Calculated properties

crystal	symmetry	case	functional	remark	result
niobium trialuminide	I4/mmm	Sc dissolved, rich limits set by the pure elements or spontaneous vacancies, ignoring other compounds	PBEsol on r2SCAN geometries	the same calculation in r2SCAN missed its lab check	activation energy for Al-vacancy-mediated diffusion at equilibrium under Nb-rich conditions, referenced to the most stable site 2.91 eV; equilibrium activation energy for diffusion by the Al vacancy mechanism, relative to its most stable site (Al-rich limit) 5.28 eV
ScAl	Pm3̄m	Pd dissolved, rich limits set by the pure elements or spontaneous vacancies, ignoring other compounds	PBEsol on r2SCAN geometries	the same calculation in r2SCAN missed its lab check; this route is in doubt	activation energy for Al-vacancy-mediated diffusion at equilibrium under Sc-rich conditions, referenced to the most stable site 3.01 eV; equilibrium activation energy for diffusion by the Al vacancy mechanism, relative to its most stable site (Al-rich limit) 4.78 eV
platinum dialuminide	Fm3̄m	Li dissolved, rich limits set by the pure elements or spontaneous vacancies, ignoring other compounds	r2SCAN	this method missed its lab check	activation energy for Al-vacancy-mediated diffusion at equilibrium under Pt-rich conditions, referenced to the most stable site 2.00 eV; equilibrium activation energy for diffusion by the Al vacancy mechanism, relative to its most stable site (Al-rich limit) 3.52 eV
purple plague	Fm3̄m	Re dissolved, rich limits set by the pure elements or spontaneous vacancies, ignoring other compounds	r2SCAN	this method missed its lab check; this route is in doubt	activation energy for Al-vacancy-mediated diffusion at equilibrium under Au-rich conditions, referenced to the most stable site 2.49 eV; equilibrium activation energy for diffusion by the Al vacancy mechanism, relative to its most stable site (Al-rich limit) 5.40 eV